Calculated properties

When near-interface Zn_Al in an a-Al$_{2}$O$_{3}$/a-In$_{3}$GaZn$_{2}$O$_{8}$ stack (0.3 Å deep in the a-In$_{3}$GaZn$_{2}$O$_{8}$ layer measured from interface 1, bonded to 5 O) is calculated with HSE06 (remark: one site in one model; this method missed its lab check), the isotropic O-17 hyperfine coupling of the atom with the most spin (charge state 0) is -53.5 MHz.
We ran HSE06 on interstitial O near the interface of monoclinic HfO2(001) on amorphous SiO2 (5.1 Å into the monoclinic HfO2 from interface 2, bonded to 3 Hf + 1 O at charge +2, bonded to 3 Hf at charge -2) (remark: one site in one model; the defect moves or rebonds away from this site; this method missed its lab check) and found that its isotropic O-17 hyperfine coupling of the atom with the most spin (charge state -1) is -63.3 MHz.
When a •N≡Ga3 dangling bond with an added F, near the interface of SiO$_{2}$ on polar-face GaN (1.1 Å from the SiO$_{2}$/N-face GaN(000$\bar{1}$) interface (interface 2), on the GaN side) is calculated with HSE06 (remark: one site in one model; this method missed its lab check), the isotropic O-17 hyperfine coupling of the atom with the most spin (charge state +1) is -47.7 MHz.
We ran HSE06 on a Ga vacancy containing 3 extra H near the interface of an amorphous SiO$_{2}$ film on amorphous InGaZnO$_{4}$ (2.6 Å from interface 1 on the amorphous InGaZnO$_{4}$ side) (remark: one site in one model; the passivant doesn't stay bonded at the defect; this method missed its lab check) and found that its isotropic O-17 hyperfine coupling of the atom with the most spin (charge state +6) is -23.7 MHz.
When O_i near the a-HfO$_{2}$/a-InGa$_{3}$Zn$_{2}$O$_{8}$ interface (in a-InGa$_{3}$Zn$_{2}$O$_{8}$, 1.1 Å from interface 1, nearest neighbours 1 Hf + 1 O (q = +2) and 1 Ga + 1 Hf + 1 In (q = -2)) is calculated with HSE06 (remark: one site in one model; this method missed its lab check), the isotropic O-17 hyperfine coupling of the atom with the most spin (charge state +1) is -44.1 MHz.
We ran HSE06 on near-interface Zn_Hf in an a-HfO$_{2}$/a-In$_{3}$GaZn$_{2}$O$_{8}$ stack (2.0 Å deep in the a-HfO$_{2}$ layer measured from interface 1, bonded to 8 O) (remark: one site in one model; this method missed its lab check) and found that its isotropic O-17 hyperfine coupling of the atom with the most spin (charge state +1) is -48.3 MHz.
When near-interface Zn_Hf in an a-HfO$_{2}$/a-InGaZn$_{4}$O$_{7}$ stack (1.1 Å deep in the a-HfO$_{2}$ layer measured from interface 2, bonded to 6 O) is calculated with HSE06 (remark: one site in one model; this method missed its lab check), the isotropic O-17 hyperfine coupling of the atom with the most spin (charge state -1) is -61.2 MHz.
We ran HSE06 on O_i near the a-HfO$_{2}$/a-In$_{2}$O$_{3}$ interface (on the a-In$_{2}$O$_{3}$ side, 6.9 Å from interface 1, bonds: 2 O at charge +2, 4 In at charge -2) (remark: one site in one model; its depth differs with its charge; this method missed its lab check) and found that its isotropic O-17 hyperfine coupling of the atom with the most spin (charge state +1) is -55.8 MHz.